Computed values

crystal & symmetry & system & method & remark & A_iso(¹⁷⁷Hf) [MHz] & ¹⁷⁷Hf anisotropic hyperfine parameter b (A∥ = a + 2b) [MHz] \\
\hline
monoclinic HfO2 & P21/c & C on O's site next to La on Hf's site, charge 0, spin 1/2, on the O site with 4 Hf at a mean 2.20 Å, about C1 symmetry, nucleus: Hf with 6 O at 2.02 to 2.21 Å and 1 C at 2.49 Å, 2.49 Å from the atom with the most spin & DD-PBE0 on HSE06 geometries & the isotropic part lacks core polarization & 79.8 & 12.0 \\